clean AlN(10-10) slab, surface Al atom (bonded to H and 3 N; 0.1 Å above the adsorbate-free surface's top heavy atom) beside reacted SiH3(NiPr2) (split into C6H16NSi (on Al and N) and H (on Al)), at a coverage of 1.08/nm² by PBEsol ΔSCF on r2SCAN+rVV10 geometries (remark: its lab check passed, but had no case like this; other products may be lower) -> Al 2p3/2 chemical shift referenced to the substrate's own Al 2p3/2 line 0.52 eV